scalar-relativistic MP2 run on two-atom system of uncharged Mg and Re in free space, lowest electronic state found, relative to the separate atoms (remark: not checked against measurements; lacks spin-orbit coupling, which matters here) finished: two-body interaction energy at 1 Å separation = 109.4 eV, two-body interaction energy at 1.1 Å separation = 71.44 eV, two-body interaction energy at 1.2 Å separation = 46.76 eV, two-body interaction energy at 1.3 Å separation = 31.32 eV, two-body interaction energy at 1.4 Å separation = 21.61 eV, two-body interaction energy at 1.5 Å separation = 14.83 eV
PBE0-D3(BJ) run on the gas-phase reaction Ni(triaz)2 → Ni(triaz) + triaz, triaz: 1,3-diisopropyltriazenido (remark: a ground state's spin is unsure) finished: shortest Ni-N distance to the leaving ligand in the reactant = 1.892 Å, largest Ni-N separation between the centre and the leaving ligand in the reactant = 1.924 Å, total Mayer-Wiberg bond order to the leaving ligand = 0.88, sum of Bader atomic charges over the leaving ligand in the reactant = -0.49 e, electronic dissociation energy to frozen fragments = 384 kJ mol⁻¹
a collision-limit estimate on r²SCAN-D4//PBE0-D3(BJ) run on gas-phase reaction Ir(iPr-fmd)3 → Ir(iPr-fmd)2 + iPr-fmd, iPr-fmd: N,N'-diisopropylformamidinato (remark: not checked against measurements) finished: upper-limit estimate of log10(k_∞ / s⁻¹) at T = 200 °C = -6.0, upper-limit estimate of log10(k_∞ / s⁻¹) at T = 300 °C = -1.0, upper-limit estimate of log10(k_∞ / s⁻¹) at T = 400 °C = 2.5
PBEsol run on the CsCl-type NiAl(110) / 12.1 Cl atoms per nm² / CsCl-type NiAl(110) junction, listed from the bottom up, close-packed rows parallel (remark: the same calculation in r2SCAN missed its lab check; an idealized interface; the parted faces rebuild; a small or negative work is unsure; a lower structure may exist) finished: W_sep,min = 0.00 J/m2
transition-state theory on optB88-vdW//r²SCAN+rVV10 run on OH-terminated amorphous InGaZnO4 (6.9 OH nm⁻²), reaction O-H* + Hf(NMe2)4 → O-Hf(NMe2)3* + HNMe2 (Hf(NMe2)4 = tetrakis(dimethylamido)hafnium), 1.16 nm² cell, gas at 10 Pa (remark: r2SCAN+rVV10 missed its lab check on sticking probabilities; a lower path may exist; a lower, reacted state exists; one patch of a glass that a learned potential made; the slab has a lower form) finished: activation energy for reaction out of the adsorbed state from the Arrhenius equation at 250 °C = 0.78 eV, decadic logarithm of the rate coefficient in s⁻¹ for reaction out of the adsorbed state at 250 °C = 5.9, log10 of the reverse rate constant in s⁻¹ at 250 °C = 5.4, base-10 logarithm of the reactive sticking coefficient, 250 °C = 0.0
rev-vdW-DF2 run on Mn substitutional at the Hf site of freestanding single-layer 1T-HfS2 finished: stable charge state at midgap Fermi level = 0.00 e
r²SCAN+rVV10 run on monoclinic ZrO2(-111), hydroxylated (4.5 bridging OH per nm²), reaction Mo(CO)6 → Mo(CO)5* + CO, 1.33 nm² cell finished: Mo–O bond length of the newly formed bond in the product = 2.27 Å
transition-state theory on HSE06-D3(BJ)//r²SCAN+rVV10 run on methyl-functionalized amorphous SiO2 (model of SiOCH) with 2.8 Si-CH3/nm² and 1.4 OH/nm², reaction O-[C6H15Si]* + Ru(EtCp)2 → O-Ru(EtCp)* + [C6H15Si]EtCp (Ru(EtCp)2 = bis(ethylcyclopentadienyl)ruthenium) at a full inhibitor layer of (tert-butyl)(dimethylamino)dimethylsilane (bound by SiMe2(tBu)(NMe2) + H* → SiC6H15* + C2H7N; 0.7 per nm²), 1.45 nm² cell, gas at 10 Pa (remark: not checked against measurements; a structure isn't fully relaxed; from a constrained structure, not a true saddle; one patch of a glass that a learned potential made; the slab may have a lower form; with estimated vibrations) finished: decadic logarithm of the rate coefficient in s⁻¹ for reaction out of the adsorbed state at 250 °C = -20.8
r²SCAN on HSE06 geometries run on beta-silicon nitride, manganese incorporated on the silicon sublattice, charge -2, spin 5/2, about Cs symmetry, nucleus: Mn with 4 N at 1.97 to 1.99 Å, part of the defect and with the most spin (remark: not checked against measurements) finished: C_Q(⁵⁵Mn) = 13.7 MHz
PBE0-D3(BJ)//ωB97X-D3(BJ) run on cleavage of the SiF2–CF3 bond in gas-phase Si(CF3)F2 (remark: not checked against measurements) finished: BDE(0 K) = 1.48 eV
HSE06//r²SCAN+rVV10 run on F-terminated MgO(111) (initial bridging fluorine coverage 13.1 nm⁻²) with 4.4 O per nm² exchanged for 2 F each, removal of one surface atom as MgF2(g), 0.92 nm² cell (remark: not checked against measurements; a rebuilt layer, which a real surface needn't reach; an upper bound) finished: energy required for removal at the least strongly held site found, any ligands being taken from the surface = 4.17 eV
r2SCAN run on copper (Cu) (Fm-3m, #225), in shear on (111) along [11-2], other stresses relaxed finished: modulus of rigidity at low strain = 38 GPa
RPBE//rev-vdW-DF2 run on MoSi2 (I4/mmm), (213) surface, axes: 3.2 × 3.2 × 7.9 Å (remark: not checked against measurements) finished: electron work function = 4.1 eV [measured: MoSi2 (I4/mmm): work function = 4.5 eV (approximate mid-value of reported values)]
HSE06 on r²SCAN geometries run on amorphous Ga-Zn-O with Ga:Zn = 1:2, Ga atom (bonded to 4 O; 3.04 Å from the defect) at an O vacancy holding two H (charge +2; as one H on metal and a hydroxyl; the missing O was bonded to 2 Ga and 1 Zn; nearest metals Ga at 1.8 Å, Ga at 1.9 Å, Zn at 2.3 Å, Zn at 2.7 Å and Zn at 3.6 Å) (remark: such values missed their lab check; a learned potential made the glass) finished: gallium-71 quadrupolar coupling C_Q = 12.4 MHz
rev-vdW-DF2//r²SCAN+rVV10 run on BCl3 adsorbate on a clean wurtzite ZnO(10-10) slab, coverage 0.75 per nm², intact (remark: not checked against measurements; at best metastable, as a reacted form is lower in r2SCAN+rVV10) finished: ΔE_ads (negative means binding) = -2.30 eV
r2SCAN run on HfO2:(La,Ta) in the polar Pca2₁ phase, on 6.25% and 6.25% of cation sites respectively, stress-free, one quasi-random Hf28La2Ta2O64 cell, single domain, axis 1 the long one and 3 along the polarization as counted from fluorite (remark: not checked against measurements) finished: stiffness coefficient C44 = 91 GPa, stiffness coefficient C55 = 83 GPa, stiffness coefficient C66 = 123 GPa
transition-state theory on r²SCAN+rVV10 run on amorphous Si28B6P4O75 (BPSG, 3 B : 2 P : 14 Si), reaction P-O + H2O → P-OH + H-O of one molecule with one P-O bond, at one 1.56 Å bond picked as typical, with the attacked P bonded to 4 O, and the leaving O to 1 P and 1 Si at an angle of 151° to the bond (remark: not checked against measurements; the glass is a bond-switching model; other bonds change too; the highest of 2 saddles; the H passes by way of another atom; includes the molecule's move from another atom, where it may react more easily; a higher saddle may lie on the way; no tunnelling or back reaction) finished: pre-exponential factor including the ZPE term at 25 °C (log10 of the value in s⁻¹) = 15.0, common logarithm of the rate constant in s⁻¹ at T = 400 °C, given a molecule neighboring the bond = -2.1, pre-exponential factor including the ZPE term at 400 °C (log10 of the value in s⁻¹) = 14.1, common logarithm of the rate constant in s⁻¹ at T = 900 °C, given a molecule neighboring the bond = 4.6, pre-exponential factor including the ZPE term at 900 °C (log10 of the value in s⁻¹) = 13.9
DD-r²SCAN run on diamond cubic Si (Fd-3m), Te on Si's site next to interstitial F, in its lowest form at each charge finished: ΔV_rel (q = +1, E_F = E_V) = 21.9 Å^3, relaxation volume (charge state +1, electron reservoir at the CBM) = 19.2 Å^3, dE_f/dε_∥ ((001) biaxial strain, tension positive, charge state +1, E_F = E_VBM) = -171 meV/%, lowest slope of formation energy vs. tensile strain among defect orientations, uniaxial stress along [110], charge +1, Fermi level at the valence band maximum = -84 meV/%, upper limit over orientations of the formation energy vs. tensile strain slope, uniaxial stress along [110], charge +1, Fermi energy at the valence band edge = -77 meV/%
optB88-vdW//rev-vdW-DF2 run on dissociation of adsorbed CH3O into adsorbed HCHO and adsorbed H on the Ru/Si-terminated (110) surface of CsCl-type RuSi (remark: the same calculation in rev-vdW-DF2 missed its lab check) finished: E_TS − E_IS, with the adsorbed reactant as initial state = 1.20 eV
r²SCAN+rVV10 run on ZrF4 adsorbed on hydroxylated α-Al2O3(0001), with 15.3 bridging OH per nm², coverage 0.73 per nm², intact (remark: not checked against measurements) finished: ΔE_ads (negative means binding) = -2.40 eV
r²SCAN + Boltzmann transport with electron-phonon scattering run on HfRh3B (Pm-3m) (remark: this method missed its lab check; its Fermi surface is small, so slight doping could change this greatly; it has a gap, or nearly one, in some functional, so may be no metal) finished: electron-phonon resistivity ρ_e-ph at T = 295 K = 75.5 μΩ-cm, electron mean free path at 295 K, ρλ/ρ_ph = 85.4 nm
r²SCAN-D4/SMD//B3LYP-D4 run on wet-etch step in which H3PO4 in water breaks the Si-O bond of the SiO2 cluster model SiF3-OSi(OH)2F, 3 further explicit waters, etchant at 1 mol/L, associative path (remark: this method missed its lab check) finished: G_rel of TS4 (Si-O scission, H transfer, T = 25 °C, isolated reactants as zero) = 28.7 kJ mol⁻¹, G(product complex) − G(separated reactants) at 25 °C = 17.4 kJ mol⁻¹
rev-vdW-DF2 run on CH3C* dissociation to CH2C* + H* at the (0001) surface of ruthenium (remark: not checked against measurements) finished: ΔE_rxn (species adsorbed separately) = -0.10 eV
rev-vdW-DF2 run on N on S's site in free-standing monolayer MoS2 (2H) under 4% biaxial tension (remark: a lower bound, as the guest's own compounds aren't counted; not checked against measurements) finished: energy of formation when neutral, molybdenum-rich, taking nitrogen from N2 gas = 0.77 eV, energy of formation when neutral, sulfur-rich, taking nitrogen from N2 gas = 2.04 eV
PW6B95-D3(BJ)//ωB97X-D3(BJ) run on the reactant complex of the gas-phase oxidative addition Pt(CH3)2(CO) + HCl → PtH(CH3)2Cl(CO), singlet (remark: not checked against measurements) finished: H − H(separated reactants) at 298 K = -37.0 kJ mol⁻¹
ωB97M-V/SMD//B3LYP-D4 run on the fourth intermediate in the aqueous cleavage of the Si-N bond of SiF3-N(SiH3)2 (a cluster model of silicon nitride) by water (helped by H2SO4), 3 further explicit waters, etchant at 1 mol/L, its parts already together, associative path; at this point: adduct finished: Wiberg bond order (WBO) of the silicon–nitrogen bond to the leaving group = 0.44, IAO partial charge of the central Si = 2.00 e, intrinsic atomic orbital (IAO) charge of the departing nitrogen = -1.10 e, Si–O Wiberg index for the newly created bond = 0.72
scalar-relativistic LDA run on two-atom system of uncharged B and Te in free space, lowest electronic state found, head-on collision, by centre-of-mass energy (remark: not checked against measurements) finished: minimum internuclear distance at a collision energy of 1000 eV = 0.4057 Å, minimum internuclear distance at a collision energy of 3000 eV = 0.2558 Å
r2SCAN run on amorphous In-Ga-Zn-O (In:Ga:Zn = 2:1:2), O atom (bonded to 3 In and 1 Zn; 3.20 Å from the defect) at interstitial H (charge -1; as H on metal; nearest metals Ga at 1.7 Å, In at 1.9 Å, In at 3.0 Å, Ga at 3.0 Å and In at 3.2 Å) (remark: such values missed their lab check; a learned potential made the glass; usually not the lowest form at this charge) finished: ¹⁷O quadrupolar coupling constant C_Q = 1.90 MHz, asymmetry parameter η of the electric field gradient tensor = 0.17
HSE06 run on the Σ5 (210)[001] symmetric tilt grain boundary in diamond-cubic Ge (remark: not checked against measurements) finished: W_sep (work of separation) = 2.01 J/m2
HSE06-D3(BJ)//r²SCAN+rVV10 run on amorphous HfO2 with 6.7 OH per nm², pivalic acid adsorbed, 1.19 nm² cell (remark: not checked against measurements; one patch of a glass that a learned potential made) finished: adsorption energy for molecular (undissociated) adsorption, negative if favourable = -1.62 eV
CCSD(T)//ωB97X-D3(BJ) run on gas-phase dissociation NMe2Pr → CH2NMe2 + C2H5, parent molecule: N,N-dimethylpropylamine (remark: not checked against measurements) finished: BDE(0 K) = 3.40 eV
r²SCAN+rVV10 run on Ge-doped wurtzite Al0.67Sc0.33N with Ge on 12.5% of cation sites and charge-compensating vacancies on 4.17% of cation sites, stress-free, one quasi-random Al24Sc16Ge6N48 cell finished: piezoelectrically stiffened longitudinal sound velocity along the c axis = 8.30 km/s